Calculated properties

| Crystal | Space group | Case | Theory | Remark | Result |
|---|---|---|---|---|---|
| orthorhombic ordered Ta0.5Nb0.5P | Pmm2 | -0.8% uniaxial strain along [010] | PBEsol | doubtful | Fermi-surface average of vF 3.361 10⁵ m/s |
| CuTlO2 | R-3m | - | r2SCAN | - | Fermi-surface average of vF 1.889 10⁵ m/s |
| ZrBr | R-3m | +1.6% biaxial strain in the (0001) plane | PBE+D3(BJ) | - | Fermi-surface average of vF 1.679 10⁵ m/s; E_strain 5.113 meV atom⁻¹; mean in-plane stress (negative in compression) 2.133 GPa |
| hexagonal ordered Si0.5Ge0.5 | P63/mmc | - | PBE | - | Fermi-surface average of vF 11.68 10⁵ m/s; total-energy difference E − E_R3m 328.8 meV atom⁻¹ |